Calculated properties

compound & symmetry & system & theory & remark & E_f [eV/atom] & expt. \\
\hline
cubic K₂NbSbO₆ & Fm3̄m, #225 & - & AM05 & doubtful: it includes the strain energy of another functional's geometry & -2.01 & - \\
SrCa2MgGe2 & Pmn21 & - & PBE & - & -0.48 & - \\
hexagonal InAu₂Sb & P6̄m2, #187 & - & r2SCAN & doubtful: it includes the strain energy of another functional's geometry & -0.17 & - \\
orthorhombic Eu₃AlSb₃ & Cmce, #64 & - & PBE+U & - & -0.87 & - \\
rhombohedral W₃Fe & R3̄m, #166 & - & vdW-DF-C09 & doubtful: it includes the strain energy of another functional's geometry & 0.15 & - \\
ZrTiN2 & P4/mmm & - & PET-OMat-S (machine-learned potential) & - & -1.73 & - \\
monoclinic Au₂H₂PCl & Pm, #6 & - & PBE+D3(BJ) & - & 0.08 & - \\
orthorhombic W₅Ta & Cmmm, #65 & - & rSCAN & doubtful: it includes the strain energy of another functional's geometry & -0.03 & - \\
trigonal Hf₂S₃Se & P3m1, #156 & - & PBE+D3(BJ) & - & -1.40 & - \\
orthorhombic RuIr₂TaO₈ & Cmm2, #35 & - & revPBE & doubtful: it includes the strain energy of another functional's geometry & -1.28 & - \\
trigonal BaSr₂O₃ & P3̄m1, #164 & P3̄m1 atomic arrangement with 17% mixed pairs & PBEsol & - & -2.75 & - \\
tetragonal HfSnO₄ & P4̄m2, #115 & - & PBE+rVV10L & - & -2.62 & - \\
cubic Tl₂TeI₆ & Fm3̄m, #225 & - & vdW-DF & doubtful: it includes the strain energy of another functional's geometry & -0.73 & - \\
cubic AlIn₃P₄ & P4̄3m, #215 & - & r2SCAN & - & -0.46 & - \\
rhombohedral Cd₂SeTe & R3̄m, #166 & - & PBEsol & - & -0.34 & - \\
monoclinic TiVO₄ & P2₁/c, #14 & - & PBE & - & -2.67 & - \\
K2SrMn2F8 & R-3m & - & PBE+U & - & -3.16 & - \\
trigonal MgGeN₂ & P3m1, #156 & - & r2SCAN & - & -0.50 & - \\
rhombohedral ScInGa₂O₆ & R3, #146 & - & BLYP & doubtful: it includes the strain energy of another functional's geometry & -2.14 & - \\
orthorhombic YScAlN₃ & Cmmm, #65 & - & PBEsol & - & -1.55 & - \\
orthorhombic Ca₂Zr₂Se₃Te₃ & Amm2, #38 & - & PBE & - & -1.20 & - \\
tetragonal Lu₂VAl₈ & P4/mmm, #123 & - & PBE & - & -0.26 & - \\
rhombohedral Hf₆ZrC₄N₃ & R3m, #160 & - & r2SCAN & - & -1.50 & - \\
tetragonal TiTaCo₆ & P4/mmm, #123 & - & SCAN & doubtful: it includes the strain energy of another functional's geometry & -0.14 & - \\
orthorhombic PbVCSn & Pmm2, #25 & - & PBE & - & 0.60 & - \\
Ge3Si3N8 & R3 & - & PBEsol & doubtful & -0.58 & - \\
WC-type MoN & - & - & optB88-vdW & - & -0.56 & MoN (phase not stated): formation enthalpy = -70 kJ/mol \\
γ-MoC & - & - & PBEsol & - & -0.22 & formation enthalpy = -8.4 kJ/mol, or -0.0435 eV/atom (simple hexagonal, 298 K) \\
orthorhombic MnFeIrNi₅ & Pmm2, #25 & - & PBEsol & - & -0.07 & - \\
Tl2NiSnTe4 & I-42m & - & PET-OMat-S (machine-learned potential) & doubtful: it relaxed to a cell whose proportions differ from the given one's by over 8% & -0.15 & - \\
tetragonal Sr₂HfRuO₆ & I4/m, #87 & - & WC & - & -2.89 & - \\
orthorhombic Rb₂Pd₃Se₄ & Fddd, #70 & - & PBEsol & - & -0.71 & - \\